Simulation summary

Cd$_{4}$MgS$_{4}$Te in R3m, No. 160, +1.2% uniaxial strain along [0001] by r²SCAN => energy relative to the unstrained cell 0.774 meV/atom, uniaxial stress, positive in tension 0.785 GPa
L12 TiPt3 in Pm-3m, -3% uniaxial strain along [110] by MEAM (force field) => energy relative to the unstrained cell 11.41 meV/atom, uniaxial stress, positive in tension -8.365 GPa
c-In$_{2}$O$_{3}$, -1.5% biaxial strain in the (111) plane by r²SCAN => energy relative to the unstrained cell 5.201 meV/atom, mean in-plane stress, positive in tension -4.039 GPa
BaLaZnNbO6 in P1, -3% uniaxial strain along [001], other dimensions held by MACE-MPA-0 (machine-learned potential) => energy relative to the unstrained cell 9.143 meV/atom, uniaxial stress, positive in tension -7.348 GPa
PbHgMg$_{4}$Se$_{4}$Te$_{2}$ in Cm, No. 8, -3% biaxial strain in the (010) plane by CHGNet 0.3.0 (machine-learned potential) => energy relative to the unstrained cell 3.268 meV/atom, mean in-plane stress, positive in tension -0.515 GPa
Cu$_{2}$MgSiSSe$_{3}$ in Cm, No. 8, +1.6% biaxial strain in the (001) plane, other dimensions held by PET-MAD-S 1.6 (machine-learned potential) => energy relative to the unstrained cell 4.681 meV/atom, mean in-plane stress, positive in tension 2.164 GPa
Pt$_{4}$Co in I4/mmm, No. 139, +1.6% biaxial strain in the (001) plane, other dimensions held by MACE-MPA-0 (machine-learned potential) => energy relative to the unstrained cell 12.66 meV/atom, mean in-plane stress, positive in tension 8.127 GPa
AlCo$_{5}$ in P$\bar{6}$2m, No. 189, -1% biaxial strain in the (0001) plane by PET-OMat-S (machine-learned potential) => energy relative to the unstrained cell 2.750 meV/atom, mean in-plane stress, positive in tension -3.971 GPa
Hg$_{2}$SO$_{4}$ in P2/c, No. 13, -1.2% biaxial strain in the (001) plane by rev-vdW-DF2 => energy relative to the unstrained cell 0.995 meV/atom, mean in-plane stress, positive in tension -0.648 GPa
zircon-type VLuO$_{4}$ in I4$_{1}$/amd, No. 141, -1.5% biaxial strain in the (001) plane by r²SCAN => energy relative to the unstrained cell 5.913 meV/atom, mean in-plane stress, positive in tension -4.551 GPa
wurtzite InAs in P6$_{3}$mc, No. 186, -0.8% biaxial strain in the (10-10) plane by LDA => energy relative to the unstrained cell 1.220 meV/atom, mean in-plane stress, positive in tension -0.885 GPa
MgSnSSe, two-dimensional structure, +0.75% biaxial strain in its plane by PET-OMat-S (machine-learned potential) => energy relative to the unstrained cell 1.142 meV/atom, mean in-plane stress, positive in tension 0.675 N/m